| Formula | Space group | Functional | Bulk modulus [GPa] |
|---|---|---|---|
| Fr₂CaH₄ | I4/mmm | SOGGA | 17 |
| In₄BP₅ | I-4m2 | PET-MAD-S 1.6 (machine-learned potential) | 77 |
| LaPdGe₂Si | I4mm | HISS | 108 |
| K4AuHCl2 | P2/m | DFT-PBEsol | 15 |
| RuRh₇ | Fm-3m | PET-OMAD-S (machine-learned potential) | 282 |
| Na₂LiAlI₄ | I4/mmm | HISS+SOC | 17 |
| Y₂Pt₃PdAl₂ | P3m1 | PET-OMAD-S (machine-learned potential) | 126 |
| Ba₂MgIn₃ | Cm | PET-MAD-S 1.6 (machine-learned potential) | 31 |
| GaAl₂Sb₃ | Imm2 | DFT-PBEsol | 53 |
| Ir₅Cd | P4/mmm | DFT-PBEsol | 290 |
| ordered Ta₀.₇₅Nb₀.₂₅As₀.₂₅Sb₀.₇₅ | Cm | PET-OMAD-S (machine-learned potential) | 151 |
| La4Se5S | P-1 | PET-MAD-S 1.6 (machine-learned potential) | 38 |